{"formula": "Sc4ZrCu", "sg": "P4/mmm, tetragonal", "xc": "r2SCAN", "remark": "metallic, and in good metals electrons carry most of the heat", "electronic contribution to the thermal conductivity at 300 K (Wiedemann–Franz law) [W m-1 K-1]": 7.8, "bulk modulus divided by modulus of rigidity": 1.89, "longitudinal elastic wave velocity (v_l) [km s⁻¹]": 5.22, "S-wave velocity V_S [km s⁻¹]": 2.91, "average speed of sound [km s⁻¹]": 3.24, "θ_Debye [K]": 343, "glass limit of κ_lat [W m-1 K-1]": 0.78}
{"formula": "KCaSbCl6", "sg": "P312, trigonal", "xc": "r²SCAN+rVV10", "energy spacing of the two uppermost valence bands [eV]": 1.17}
{"formula": "MgAlC", "sg": "R-3m, rhombohedral", "xc": "r²SCAN+rVV10", "real part of the relative permittivity at 633 nm": 2.8, "optical dielectric constant (imaginary part, 633 nm)": 5.8}
{"formula": "Rh2(SeO3)3", "sg": "P63/m, hexagonal", "xc": "r2SCAN", "electron eff. mass (ab plane) [m0]": 3.2, "electron m* (∥ c) [m0]": 5.2}
{"formula": "Y4Ir3Ga16", "sg": "P4/mmm, tetragonal", "xc": "r2SCAN", "free-carrier plasma frequency [eV]": 2.85, "Fermi-surface rms average of v_F [×10⁵ m/s]": 6.45, "bulk resistivity × electron mean free path [×10⁻¹⁶ Ω m²]": 42.3, "minimum plasma frequency [eV]": 1.86, "Drude plasma energy (maximum over directions) [eV]": 3.23, "ρ_0λ along the best axis [×10⁻¹⁶ Ω m²]": 34.4}
{"formula": "Tl3Ba2US6", "sg": "C2/m, monoclinic", "xc": "r²SCAN+rVV10", "magnitude of the U spin magnetic moment with spin-orbit coupling [Bohr magnetons]": 1.10}
{"formula": "Rb2P3", "sg": "Fmmm", "xc": "r²SCAN+rVV10", "per-atom electron population of the occupied Rb(4p) states": 6.0, "occupied Rb 4p band centre relative to the VBM [eV]": -12.00, "per-atom electron population of the occupied P(3p) states": 3.8, "occupied P 3p band centre relative to the VBM [eV]": -3.45}
{"formula": "ZrIn3", "sg": "Pm-3m", "xc": "r2SCAN", "V_zz at the Zr nucleus [×10²¹ V/m²]": 0.00, "V_zz at the In nucleus [×10²¹ V/m²]": 11.8, "quadrupole asymmetry parameter for indium": 0.00, "magnitude of the In quadrupole coupling constant [MHz]": 220, "highest nuclear quadrupole resonance frequency of indium [MHz]": 36.7}